crystal; space group; theory; result
AgBiO₅V; P-1, no. 2; r2SCAN shifted to the HSE06 gap; "n(589 nm) at 14° from the a axis 5.50; refractive index at 589 nm at 47° to the c axis 2.96; RI at 589 nm (vibration direction 30° from b) 2.79"
CsCuGd₂S₃Te; Cmcm, no. 63; r2SCAN+rVV10 shifted to the HSE06 gap; "n_a(589 nm) 2.77; refractive index n along [010] at λ = 589 nm 2.57; real part of the refractive index for E ∥ c at 589 nm 2.68"
B₄O₁₂Sc₃Y; R32, no. 155; r2SCAN shifted to the HSE06 gap; "index of refraction at 589 nm for light polarized perpendicular to the c-axis 1.82; real part of the refractive index for E ∥ c at 589 nm 1.77"
BiRuTe; P2₁/c, no. 14; r2SCAN shifted to the HSE06 gap; "refractive index at 589 nm at 44° to the c axis 4.49; refractive index n along [010] at λ = 589 nm 4.92; n(589 nm) at 20° from the a axis 5.85"
C11H10N2; P-1; r2SCAN+rVV10 shifted to the HSE06 gap; "n(589 nm) at 25° from the a axis 1.53; refractive index at 589 nm at 33° to the c axis 1.95; RI at 589 nm (vibration direction 35° from b) 2.10"
K2MgZrSe4; P2/m; r2SCAN+rVV10 shifted to the HSE06 gap; "refractive index n along [010] at λ = 589 nm 2.53; refractive index at 589 nm at 29° to the c axis 2.53; n(589 nm) at 12° from the a axis 2.94"
AlBr₄Hg; P-1, no. 2; r2SCAN+rVV10 shifted to the HSE06 gap; "RI at 589 nm (vibration direction 33° from b) 1.95; n(589 nm) at 31° from the a axis 2.00; refractive index at 589 nm at 38° to the c axis 2.28"
Li3CoH6; C2/m; r2SCAN shifted to the HSE06 gap; "refractive index at 589 nm at 13° to the c axis 1.96; refractive index n along [010] at λ = 589 nm 1.98; n(589 nm) at 22° from the a axis 1.99"